DFT results

According to r2SCAN meta-GGA, Na₂Mg₃Mo₄O₁₆ (P1) has a magnetization M of 0.00 Bohr magnetons per atom.
At the r2SCAN meta-GGA level, Pt₃Si (Pnma) shows a magnetization M of 0.00 Bohr magnetons per atom.
At the HSE06 hybrid DFT level, Al₂SiTe (I4̄2d) shows a magnetization M of 0.00 Bohr magnetons per atom.
At the r2SCAN meta-GGA level, Zr₃Ti₃N (Fd3̄m) shows a magnetization M of 0.40 Bohr magnetons per atom.
At the r2SCAN meta-GGA level, Cu₂InGaTe₄ (I4̄2m) shows a magnetization M of 0.00 Bohr magnetons per atom.
At the r2SCAN meta-GGA level, CdBeO2 (I-42d) shows a magnetization M of 0.00 Bohr magnetons per atom.
According to r2SCAN meta-GGA, Mn₃CoSi (P2₁3) (remark: the magnetic order is undecided) has a magnetization M of 0.68 Bohr magnetons per atom.
At the r2SCAN meta-GGA level, TbNiGa (Pnma) (remark: 4f moments left out) shows a magnetization M of 0.00 Bohr magnetons per atom.
According to r2SCAN+rVV10, KNi3S3 (P63/m) has a magnetization M of 0.00 Bohr magnetons per atom.
According to rev-vdW-DF2, BiScS₃ (R3c) has a magnetization M of 0.00 Bohr magnetons per atom.
According to r2SCAN meta-GGA, Ho₃Co₂Al₅ (P4/mbm) (remark: 4f moments left out) has a magnetization M of 0.00 Bohr magnetons per atom.
According to r2SCAN+U, trirutile-type NiSb₂O₆ has a magnetization M of 0.00 Bohr magnetons per atom.